Compound  Space group  Case  Functional  Calculated maximum bandgap in the neighbourhood of the Fermi energy [eV]  Calculated HOMO-LUMO energy gap ΔEHL [eV]
SnSi4C5  Cm  neutral C vacancy (site 3 of 5), 30-atom cell  r²SCAN+D3(BJ)  0.818  0.000